r2SCAN meta-GGA gives ZrNi4Cu (F-43m) a Zr-4d N(E_F) per eV per Zr atom of 0.25, a Ni-3d N(E_F) per eV per Ni atom of 0.71 and a Cu-3d N(E_F) per eV per Cu atom of 0.054.

r2SCAN meta-GGA predicts that W3Al4Ge2 (C2) has a W-5d N(E_F) per eV per W atom of 0.64, an Al-3p N(E_F) per eV per Al atom of 0.073, a Ge-4s N(E_F) per eV per Ge atom of 0.015 and a Ge-4p N(E_F) per eV per Ge atom of 0.048.

r2SCAN meta-GGA predicts that Sc2Mn4Fe3C3 (C2/c) has a Sc-3d N(E_F) per eV per Sc atom of 0.34, a Mn-3d N(E_F) per eV per Mn atom of 0.51, a Fe-3d N(E_F) per eV per Fe atom of 0.59 and a C-2p N(E_F) per eV per C atom of 0.16.

r2SCAN meta-GGA predicts that Y3Co4B4N3 (I4/mmm) has an Y-4d N(E_F) per eV per Y atom of 0.14, a Co-3d N(E_F) per eV per Co atom of 0.59, a B-2p N(E_F) per eV per B atom of 0.040 and a N-2p N(E_F) per eV per N atom of 0.021.

r2SCAN meta-GGA predicts that Sr2YPt4In3 (P-4m2) has a Sr-4d N(E_F) per eV per Sr atom of 0.40, an Y-4d N(E_F) per eV per Y atom of 0.70, a Pt-5d N(E_F) per eV per Pt atom of 0.26, an In-5s N(E_F) per eV per In atom of 0.060 and an In-5p N(E_F) per eV per In atom of 0.53.

r2SCAN meta-GGA predicts that Zr2ZnAl (P4/mmm) has a Zr-4d N(E_F) per eV per Zr atom of 1.25, a Zn-3d N(E_F) per eV per Zn atom of 0.014 and an Al-3p N(E_F) per eV per Al atom of 0.33.

r2SCAN meta-GGA gives TbMnSi (P4/nmm) a Tb-5d N(E_F) per eV per Tb atom of 0.48, a Mn-3d N(E_F) per eV per Mn atom of 0.51 and a Si-3p N(E_F) per eV per Si atom of 0.11.

r2SCAN meta-GGA gives Y4InSi3 (Pmm2) an Y-4d N(E_F) per eV per Y atom of 0.80, an In-5s N(E_F) per eV per In atom of 0.010, an In-5p N(E_F) per eV per In atom of 0.28 and a Si-3p N(E_F) per eV per Si atom of 0.15.

r2SCAN meta-GGA gives Ni5PdZn6 (Cmmm) a Ni-3d N(E_F) per eV per Ni atom of 0.30, a Pd-4d N(E_F) per eV per Pd atom of 0.10 and a Zn-3d N(E_F) per eV per Zn atom of 0.009.

r2SCAN meta-GGA gives Sr2Au4Ga3Ge (P-4m2) a Sr-4d N(E_F) per eV per Sr atom of 0.41, an Au-5d N(E_F) per eV per Au atom of 0.10, a Ga-4s N(E_F) per eV per Ga atom of 0.072, a Ga-4p N(E_F) per eV per Ga atom of 0.52, a Ge-4s N(E_F) per eV per Ge atom of 0.058 and a Ge-4p N(E_F) per eV per Ge atom of 0.35.

r2SCAN meta-GGA predicts that Ni3Pt4Sb (I4/mmm) has a Ni-3d N(E_F) per eV per Ni atom of 1.35, a Pt-5d N(E_F) per eV per Pt atom of 0.60, a Sb-5s N(E_F) per eV per Sb atom of 0.050 and a Sb-5p N(E_F) per eV per Sb atom of 0.22.

r2SCAN meta-GGA predicts that Mo4GaSnC2 (P-6m2) has a Mo-4d N(E_F) per eV per Mo atom of 0.94, a Ga-4s N(E_F) per eV per Ga atom of 0.035, a Ga-4p N(E_F) per eV per Ga atom of 0.21, a Sn-5s N(E_F) per eV per Sn atom of 0.060, a Sn-5p N(E_F) per eV per Sn atom of 0.21 and a C-2p N(E_F) per eV per C atom of 0.12.